{"formula": "Ag2CrO2", "sg": "P-3m1, no. 164", "xc": "HSE06", "theoretical VBM–CBM gap [eV]": 0.00}
{"formula": "Bi4Al3GaO12", "sg": "P-1", "xc": "r2SCAN+rVV10", "electron band mass [m₀]": 0.48}
{"formula": "CoNiAgIr", "sg": "Pmm2", "case": "on the lattice of CoNiAgCu", "xc": "MS-B86bl", "electronic density of states near the Fermi level (within about 0.2 eV) [states/eV per atom]": 1.015, "Fermi velocity averaged over the Fermi surface [10⁵ m/s]": 3.137, "spin polarization near EF [%]": -41.03, "maximum spin magnetic moment on a single atom [Bohr magnetons]": 1.934}
{"formula": "BaLiSb2Tl", "sg": "I-4m2, no. 119", "xc": "MACE-MPA-0 (machine-learned potential)", "volume per atom [Å^3/atom]": 32.0}